At the PBEsol level, Li2TaSe2 in P-4m2 (remark: without LO-TO splitting) shows a highest-frequency Γ mode without LO–TO splitting of 504 cm^-1.